Simulation summary

Crystal & Symmetry & Functional & Result \\
\hline
CsCu2Se2 & I4/mmm & DFT-r2SCAN & minimum Cu–Se interatomic distance 2.46 Å; minimum Cs–Se interatomic distance 3.66 Å \\
Ba2Ir3CuSb4 & P-4m2 & DFT-r2SCAN & V_zz(Ba) -3.04 ×10²¹ V/m²; electric field gradient asymmetry η at the barium nucleus 0.52; Ba quadrupolar coupling magnitude 17.4 MHz; highest Ba NQR frequency 9.07 MHz; V_zz(Cu) 0.76 ×10²¹ V/m²; electric field gradient asymmetry η at the copper nucleus 0.00 \\
orthorhombic MgSe & Pmmn, orthorhombic & r²SCAN+rVV10 & Bader volume averaged over Mg sites 6.8 Å³; Bader volume averaged over Se sites 48.3 Å³ \\
tetragonal Ti2Ni9Cu & P4/mmm, tetragonal & DFT-r2SCAN & worst-axis ρ_0λ 37.5 ×10⁻¹⁶ Ω m²; transport spin polarisation 3 % \\